Computed values

Cs2KRhCl6 (space group Fm-3m), neutral Cl vacancy, 40-atom cell, from the pure elements by GGA-PBEsol => energy of formation 2.40 eV
Pt4SSe7 (space group P3m1), neutral Li in an interstitial position (Li_i), periodic cell with 36 atoms by r2SCAN+D3(BJ) => density of electronic states g(E) within roughly 0.4 eV on either side of the Fermi level 0.280 states/eV per atom
(010)-oriented Th2Al2C3 surface (space group Pnnm), t_film = 17.3 Å by optB86b-vdW (remark: doubtful: it includes the strain energy of another functional's geometry) => specific surface energy 2.33 J/m2
Zn4SeTeS2 (space group Cm) by Stillinger-Weber (force field) => V/N 22.9 Å3/atom
Hf4ZrS6Se4 (space group P3m1), neutral Se antisite on the S site (Se_S) (site 1 of 6), 45 atoms per supercell, pure elements as reference by PET-MAD-S 1.6 (machine-learned potential) (remark: doubtful: it includes the strain energy of another functional's geometry) => energy of formation 0.47 eV
Y5ScCu4 (space group P4/mmm) by GGA-PBEsol => V/N 21.6 Å3/atom
Sb2AsTe2 (space group C2/m) by r2SCAN+rVV10 => density of electronic states g(E) within roughly 0.4 eV on either side of the Fermi level 0.200 states/eV per atom
ScZr2Zn6 (space group P6/mmm) by PET-MAD-S 1.6 (machine-learned potential) => compression modulus 88 GPa
Co2Ni3PtCu8 (space group C2) by EAM (force field) => polycrystalline shear wave velocity 2.516 km/s, Debye temperature derived from elastic moduli 371.5 K
Li4Al2Ga2Te5Se3 (space group P1) by MS1 (remark: doubtful: it includes the strain energy of another functional's geometry) => ΔEf -0.86 eV per atom
(100)-oriented Sn3Ge4 surface (space group C2/m), 14.1 Å slab, dangling bonds saturated with H by r2SCAN+SOC => calculated minimum direct band gap 0.156 eV
cubic perovskite KFeF3, Sr atom occupying a K lattice site (Sr_K), 1 in every 8 substituted by r²SCAN (remark: doubtful: the cells may be in different spin or electronic states, so their differences needn't come from the stated change) => substitution energy -2.69 eV
LaH2Cl (space group R-3m), freestanding sheet, number of layers: 2 by r2SCAN+D4 => calculated minimum direct band gap 3.169 eV
Pb2CdSe2Te (space group Immm), (010) surface, 12.1 Å film by r2SCAN+rVV10+SOC (remark: doubtful: it includes the strain energy of another functional's geometry) => specific surface energy 0.29 J/m2
Ca3NiCu (space group P21/m) by MS-PBEl => density of electronic states g(E) within roughly 0.4 eV on either side of the Fermi level 0.538 states/eV per atom
(010)-oriented In3SbS6 surface (space group P21/m), t_film = 7.7 Å by GGA-PBEsol => calculated minimum direct band gap 1.870 eV